Within r²SCAN+rVV10, a-As$_{16}$Te$_{6}$Se$_{78}$ (remark: a learned potential made the glass; its conductivities tend to be high) is found to have a Cahill-Watson-Pohl minimum thermal conductivity at T = 300 K of 0.23 W/(m·K), a Cahill-Pohl lower limit to the thermal conductivity at high T of 0.23 W/(m·K), a longitudinal wave velocity of 2.03 km s⁻¹ and a shear-wave velocity V$_{S}$ of 1.04 km s⁻¹.

a-Ge$_{6}$As$_{19}$Se$_{75}$ was studied in r²SCAN+rVV10 (remark: a learned potential made the glass; its conductivities tend to be high), where its Cahill-Watson-Pohl minimum thermal conductivity at T = 300 K equals 0.25 W/(m·K), its Cahill-Pohl lower limit to the thermal conductivity at high T equals 0.25 W/(m·K), its longitudinal wave velocity equals 2.10 km s⁻¹ and its shear-wave velocity V$_{S}$ equals 1.13 km s⁻¹.

a-SiO$_{0.633}$N$_{0.911}$ was studied in r²SCAN+rVV10 (remark: a learned potential made the glass), where its Cahill-Watson-Pohl minimum thermal conductivity at T = 300 K equals 1.4 W/(m·K), its Cahill-Pohl lower limit to the thermal conductivity at high T equals 2.0 W/(m·K), its longitudinal wave velocity equals 8.57 km s⁻¹ and its shear-wave velocity V$_{S}$ equals 5.00 km s⁻¹.

amorphous Ge34As26Se40 was studied in r²SCAN+rVV10 (remark: a learned potential made the glass; its conductivities tend to be high), where its Cahill-Watson-Pohl minimum thermal conductivity at T = 300 K equals 0.35 W/(m·K), its Cahill-Pohl lower limit to the thermal conductivity at high T equals 0.35 W/(m·K), its longitudinal wave velocity equals 2.71 km s⁻¹ and its shear-wave velocity V$_{S}$ equals 1.50 km s⁻¹.

amorphous Al43Ti36Hf21 oxide was studied in r²SCAN+rVV10 (remark: a learned potential made the glass), where its Cahill-Watson-Pohl minimum thermal conductivity at T = 300 K equals 1.2 W/(m·K), its Cahill-Pohl lower limit to the thermal conductivity at high T equals 1.5 W/(m·K), its longitudinal wave velocity equals 6.32 km s⁻¹ and its shear-wave velocity V$_{S}$ equals 3.38 km s⁻¹.

a-(HfO$_{2}$)$_{0.63}$(Al$_{2}$O$_{3}$)$_{0.212}$(TiO$_{2}$)$_{0.158}$ was studied in r²SCAN+rVV10 (remark: a learned potential made the glass), where its Cahill-Watson-Pohl minimum thermal conductivity at T = 300 K equals 1.1 W/(m·K), its Cahill-Pohl lower limit to the thermal conductivity at high T equals 1.2 W/(m·K), its longitudinal wave velocity equals 5.44 km s⁻¹ and its shear-wave velocity V$_{S}$ equals 2.87 km s⁻¹.

a-Si$_{81}$C$_{5}$N$_{7}$H$_{7}$ (at.%, mass density 2.258 g cm⁻³) was studied in r²SCAN+rVV10 (remark: a learned potential made the glass), where its Cahill-Watson-Pohl minimum thermal conductivity at T = 300 K equals 1.1 W/(m·K), its Cahill-Pohl lower limit to the thermal conductivity at high T equals 1.3 W/(m·K), its longitudinal wave velocity equals 7.63 km s⁻¹ and its shear-wave velocity V$_{S}$ equals 4.50 km s⁻¹.

Within r²SCAN+rVV10, amorphous Al67Y33 oxide (remark: a learned potential made the glass) is found to have a Cahill-Watson-Pohl minimum thermal conductivity at T = 300 K of 1.2 W/(m·K), a Cahill-Pohl lower limit to the thermal conductivity at high T of 1.4 W/(m·K), a longitudinal wave velocity of 6.54 km s⁻¹ and a shear-wave velocity V$_{S}$ of 3.54 km s⁻¹.

Within r²SCAN+rVV10, a-Ge$_{36}$Te$_{35}$Se$_{29}$ (remark: a learned potential made the glass; its conductivities tend to be high) is found to have a Cahill-Watson-Pohl minimum thermal conductivity at T = 300 K of 0.28 W/(m·K), a Cahill-Pohl lower limit to the thermal conductivity at high T of 0.28 W/(m·K), a longitudinal wave velocity of 2.37 km s⁻¹ and a shear-wave velocity V$_{S}$ of 1.32 km s⁻¹.

a-In$_{19}$Ge$_{47}$Se$_{34}$ was studied in r²SCAN+rVV10 (remark: a learned potential made the glass; its conductivities tend to be high), where its Cahill-Watson-Pohl minimum thermal conductivity at T = 300 K equals 0.44 W/(m·K), its Cahill-Pohl lower limit to the thermal conductivity at high T equals 0.46 W/(m·K), its longitudinal wave velocity equals 3.41 km s⁻¹ and its shear-wave velocity V$_{S}$ equals 1.86 km s⁻¹.

Within r²SCAN+rVV10, amorphous As25Te49Se26 (remark: a learned potential made the glass; its conductivities tend to be high) is found to have a Cahill-Watson-Pohl minimum thermal conductivity at T = 300 K of 0.24 W/(m·K), a Cahill-Pohl lower limit to the thermal conductivity at high T of 0.24 W/(m·K), a longitudinal wave velocity of 2.15 km s⁻¹ and a shear-wave velocity V$_{S}$ of 1.13 km s⁻¹.

Within r²SCAN+rVV10, amorphous Ge8Se50Te42 (remark: a learned potential made the glass; its conductivities tend to be high) is found to have a Cahill-Watson-Pohl minimum thermal conductivity at T = 300 K of 0.24 W/(m·K), a Cahill-Pohl lower limit to the thermal conductivity at high T of 0.24 W/(m·K), a longitudinal wave velocity of 2.14 km s⁻¹ and a shear-wave velocity V$_{S}$ of 1.13 km s⁻¹.